Ge2Si5C (I-4), As substituting for Si (next to 4 Si), 1 in 20; MACE-MPA-0 (machine-learned potential); substitution energy: -0.20 eV